| formula | symmetry | case | functional | defect formation energy [eV] |
|---|---|---|---|---|
| Ca$_{3}$Pd$_{2}$Ag | P4/mmm, No. 123 | neutral Ag vacancy defect, 24-atom cell, μ$_{i}$ = μ$_{i}$(pure element) | DFT (PBEsol) | 0.63 |